Calculations on a surface Mo atom (bonded to 2 O and 10 Mo, and to O and C of the adsorbate; 1.0 Å below the adsorbate-free surface's top heavy atom) beside intact adsorbed W(CO)6 on Mo(110), with half a layer of O in threefold hollows (2×1) (coverage 0.89 per nm²) with RPBE ΔSCF on r2SCAN+rVV10 geometries (remark: its lab check passed, but had no case like this; at best metastable, as a reacted form is lower) yield a Mo 3d5/2 binding energy (referenced to the Fermi level, calibrated to one measured line) of 228.34 eV and a Mo 3d5/2 CLS relative to the substrate component of 0.45 eV.